Calculations on gaseous Ru(NH2)2 (name: diamidoruthenium) with ωB97M-V//ωB97X-D3(BJ) (remark: a ground state's spin is unsure; a structure keeps a stray imaginary mode) yield a change in the anion's energy on relaxing from the neutral's geometry of -0.39 eV. Calculations on interstitial O in amorphous InGaZnO4 (cooled at 3 K/ps) (mean over sites) with HSE06 (relaxed in HSE06) (remark: a learned potential made the glass; not checked against measurements, and a related check on crystals missed; the RPA puts such levels lower in energy) yield a transition level below conduction band (0/-2) of 0.97 eV. With PBE0-D3(BJ), we obtain for the gas-phase reaction [Zr(iPr)4]2 → 2 Zr(iPr)4 (remark: not checked against measurements; the dimer is a loose pair) a dissociation enthalpy at 298 K of 32.9 kJ/mol and a reaction entropy at 298 K and 1 bar of 209 J/(mol K). With PBEsol, we obtain for Pca21-phase ZrO2 doped with 6.25% Al and 6.25% Gd (cation-site basis) and containing 3.12% compensating O vacancies (O-site basis) (relaxed lattice parameters and positions (zero stress), one Zr28Al2Gd2O62 SQS, no configurational averaging) (remark: a more distorted form of the stress-free polar phase is lower) a mean static permittivity (at fixed strain) of 26.6, a static permittivity along the long axis a (at fixed strain) of 21.2, a static permittivity along b (at fixed strain) of 28.9 and a static permittivity along the polar axis c (at fixed strain) of 29.8.